Simulation summary

Formula  Symmetry  System  Method  Remark  Result
Sc3AgGa5  #189  -  GGA-PBEsol  -  density of states within about 0.2 eV of the Fermi level 0.434 states/eV per atom
PtPbAsO6  #149  -  HSE03  -  density of states within about 0.2 eV of the Fermi level 0.335 states/eV per atom; shear modulus (Hill average) 65.37 GPa; Young's modulus (Hill average) 168.0 GPa; elastic constant C11 295.3 GPa; elastic constant C12 136.6 GPa; elastic constant C13 75.75 GPa
rock salt TaC  -  [111] axis strained uniaxially by +3%  HSE06 hybrid DFT  -  density of states within about 0.2 eV of the Fermi level 0.262 states/eV per atom; mean Fermi velocity 11.39 10⁵ m/s; uniaxial stress, positive in tension 15.23 GPa
TiMo2Se6  #156  -  MS-B86bl  -  density of states within about 0.2 eV of the Fermi level 0.140 states/eV per atom
CuGaW2O6  #146  +1.6% (0001) biaxial strain  GGA-PBEsol  -  density of states within about 0.2 eV of the Fermi level 0.532 states/eV per atom; energy relative to the unstrained cell 4.979 meV/atom; mean in-plane stress, positive in tension 4.578 GPa
Hf2CrMn3  #166  [1-100] axis strained uniaxially by -0.75%  r2SCAN meta-GGA  doubtful  density of states within about 0.2 eV of the Fermi level 0.610 states/eV per atom; spin polarisation near the Fermi level 3.15 %; largest spin moment on one atom 2.721 μB; energy relative to the unstrained cell 0.586 meV/atom; uniaxial stress, positive in tension -1.660 GPa
NbNi6Ga  #123  -  HSE06 hybrid DFT  -  density of states within about 0.2 eV of the Fermi level 0.142 states/eV per atom
Zr4V2C3  #157  lattice fixed to that of Nb4V2C3  mBEEF  -  density of states within about 0.2 eV of the Fermi level 0.657 states/eV per atom